## zinc-blende MgSe (F-43m), Si substituting for Mg, 6.25% Si
DD-r²SCANH results
calculated largest energy gap near the Fermi level: 2.727 eV
calculated gap between the highest occupied and lowest unoccupied levels: 2.727 eV
measured: undoped MgSe (zinc blende, F-43m): band gap = 4.05 eV (300 K)

## ZrS₂I₂ (C2/m, monoclinic)
MACE-MPA-0+D3(BJ) (machine-learned potential) results
minimum optical phonon frequency ω_min at the Γ point (imaginary modes negative): 46.00 1/cm